| Formula | Space group | Case | Theory | Remark | Result |
|---|---|---|---|---|---|
| aluminum nitride | - | nearest-neighbor Si_Al–V_Al pair, charge -1, spin 1/2, about C1 symmetry, nucleus: N with 4 Al at 1.89 to 1.90 Å, 2.9 Å from the atom with the most spin | PBEsol on HSE06 geometries | - | isotropic hyperfine parameter A_iso of ¹⁴N 3.07 MHz; ¹⁴N anisotropic hyperfine constant b (A∥ = a + 2b) 1.93 MHz; e²Qq/h (¹⁴N) 0.06 MHz; spin density integrated over the atom's Voronoi cell 0.036 electrons |
| beta-silicon nitride | P6_3/m | Cd_Si, charge -1, spin 1/2, about Cs symmetry, nucleus: N with 2 Si at 1.73 Å and 1 Cd at 2.14 Å, with the most spin | r²SCAN on HSE06 geometries | in a test radical the isotropic part was over 25% off the all-electron value | isotropic hyperfine parameter A_iso of ¹⁴N 46.1 MHz; ¹⁴N anisotropic hyperfine constant b (A∥ = a + 2b) 34.4 MHz |